Crystal; Space group; Case; Functional; Remark; Result
Al3 Cr2(110) surface; P4132; slab thickness = 9.1 Å; r2SCAN+rVV10; -; work function 4.30 eV
M-type lutetium tantalate; C2/c; tantalum-site tellurium (Te_Ta), substitution level 1/4; N12; -; "net spin moment of the cell 1 μB; largest spin moment on one atom 0.175 μB"
In1 Pt1 Y2; -; (110)-oriented slab, slab thickness of about 10 Å, indexed in the ordered cell, In atoms nearest the surface replaced with Cd; MVS; -; density of states within about 0.2 eV of the Fermi level 0.717 states/eV per atom
Al3 As6 B1 In2; Cm; neutral aluminum vacancy (V_Al) (site 1 of 3), 36-atom cell, μi = μi(pure element); DFT-PBEsol; -; defect formation energy 3.30 eV
Ge2 Ru2 Y1(100) surface; I4/mmm; slab thickness = 8.4 Å; DFT-HSE06; -; computed band gap 0.00 eV
ScTe; P63/mmc; Mn substituting for Sc, 1 in 16; BEEF-vdW; doubtful: it includes the strain energy of another functional's geometry; substitution energy 1.81 eV
Pd2 Y3 Zn1; P4/mmm; palladium-site lithium (Li_Pd), substitution level 1/8; DFT-PBEsol; -; substitution energy 1.69 eV
PdCuSn; I4/mmm; (001) surface, 6.8 Å film; r2SCAN+SOC; -; surface energy 0.75 J/m2
Hf4CuZn3; P4/mmm; -; DFT-HSE06; doubtful: it includes the strain energy of another functional's geometry; energy of formation -0.14 eV/atom
Al5 Cu2 Ga1 Ir8; Amm2; -; DFT-HSE06; -; computed band gap 0.00 eV
Ba2CaRuFe2O9; P-3m1; -; PBEsol+U; -; "density of states within about 0.4 eV of the Fermi level 0.377 states/eV per atom; spin polarisation near the Fermi level 59.33 %; largest spin moment on one atom 4.068 μB"
CrPd8; I4/mmm; (100) surface, 4.1 Å film; DFT-r2SCAN; not the ground state; "density of states within about 0.2 eV of the Fermi level 1.436 states/eV per atom; spin polarisation near the Fermi level 22.64 %; largest spin moment on one atom 3.369 μB"